Calculated properties

Compound; Symmetry; Case; Functional; Remark; Ideal strength in uniaxial strain (first peak of the true stress) [GPa]; Engineering tensile strain at the peak stress [%]
NiAl; Pm-3m; under uniaxial strain perpendicular to (110), in-plane lattice parameters fixed; RPBE; "not checked against measurements; in r2SCAN an instability sets in before the peak"; 24.3; 21